DFT results

At the r2SCAN level, Al<sub>2</sub>Ag<sub>3</sub>TaTi<sub>4</sub> (#99) shows a near-Fermi-level density of states (DOS, window half-width ≈ 0.2 eV) of 0.980 states/eV per atom.

At the r2SCAN level, In<sub>2</sub>AuPtTi<sub>2</sub> (#187) shows a near-Fermi-level density of states (DOS, window half-width ≈ 0.2 eV) of 0.748 states/eV per atom, an unscreened plasma energy averaged over polarisation directions of 4.569 eV, a Drude plasma frequency for light polarized in the basal plane of 2.983 eV, a c-axis unscreened plasma energy of 6.696 eV, a ρ × λ (directional average) of 10.71 10⁻¹⁶ Ω m² and an ab-plane ρ × λ of 24.78 10⁻¹⁶ Ω m².

At the HSE06 level, rock-salt ZrN (Fm-3m) (-1.6% biaxial strain in the (110) plane) shows a near-Fermi-level density of states (DOS, window half-width ≈ 0.2 eV) of 0.279 states/eV per atom and an average Fermi velocity of 11.73 10⁵ m/s.

At the AM05 level, Zn<sub>2</sub>RuSc<sub>2</sub> (#139) (remark: doubtful) shows a near-Fermi-level density of states (DOS, window half-width ≈ 0.2 eV) of 0.315 states/eV per atom.

At the r2SCAN level, YAgMgCa (#216) (+3.6% uniaxial strain along [110]) shows a near-Fermi-level density of states (DOS, window half-width ≈ 0.2 eV) of 0.743 states/eV per atom, an average Fermi velocity of 4.487 10⁵ m/s, a strain energy of 6.057 meV per atom and a stress along the uniaxial loading direction (positive for tension) of 2.092 GPa.

At the HSE06 level, SnCuAs<sub>2</sub> (#122) shows a near-Fermi-level density of states (DOS, window half-width ≈ 0.2 eV) of 0.460 states/eV per atom.

At the HISS level, LaTi2Si2N (I4/mmm) (on the lattice of LaRu2Si2N) shows a near-Fermi-level density of states (DOS, window half-width ≈ 0.2 eV) of 0.465 states/eV per atom.

According to r2SCAN, Ir<sub>2</sub>HfSc (#123) has a near-Fermi-level density of states (DOS, window half-width ≈ 0.2 eV) of 0.398 states/eV per atom, an average Fermi velocity of 5.661 10⁵ m/s, an unscreened plasma energy averaged over polarisation directions of 5.253 eV, a Drude plasma frequency for light polarized in the basal plane of 3.422 eV, a c-axis unscreened plasma energy of 7.705 eV and a ρ × λ (directional average) of 12.84 10⁻¹⁶ Ω m².